compound; system; theory; remark; enthalpy relative to the separated reactants at 298 K [kJ/mol]
intermediate in the gas-phase ligand-exchange reaction ScBr₃ + AlI₃ → ScBr₂I + AlBrI₂; singlet, with both the old and the new bonds; PBE0-D3(BJ)//ωB97X-D3(BJ); not checked against measurements; -150.9